Calculated properties

MnCu$_2$AgSe$_4$ (Fmm2); DFT (r2SCAN); atomic volume 22 Å³/atom